{"formula": "RuIrO3", "sg": "Pm, monoclinic", "xc": "DFT-r2SCAN", "ρ_calc [g/cm³]": 10.32, "E_hull (compound itself excluded from the hull) [meV atom⁻¹]": 72, "atomization energy per atom [eV per atom]": 5.32, "N(E_F) [per eV per atom]": 0.49}